DFT results

Ni15VSi8O32 (space group Cm) was studied in r2SCAN+U, where its largest atom-resolved magnetic moment equals 2.20 μ_B, its μ_0M_s equals 0.00 T and its energy by which FM order is favored over the best competing order equals -12 meV per magnetic atom.

LaY6MoSi8O28 (space group P1) was studied in r2SCAN meta-GGA (remark: the magnetic order is undecided), where its largest atom-resolved magnetic moment equals 1.73 μ_B, its μ_0M_s equals 0.06 T and its energy by which FM order is favored over the best competing order equals 0.0 meV per magnetic atom.

Within r2SCAN+rVV10, ThNi3 (space group Immm) (remark: the magnetic order is undecided) is found to have a largest atom-resolved magnetic moment of 0.24 μ_B, a μ_0M_s of 0.06 T, an abs((N_↑ − N_↓)/(N_↑ + N_↓)) at EF of 31 % and an energy by which FM order is favored over the best competing order of 0.0 meV per magnetic atom.

Mn2WO6 (space group P4_2/mnm) was studied in r2SCAN+U, where its largest atom-resolved magnetic moment equals 3.39 μ_B, its μ_0M_s equals 0.00 T and its energy by which FM order is favored over the best competing order equals -20 meV per magnetic atom.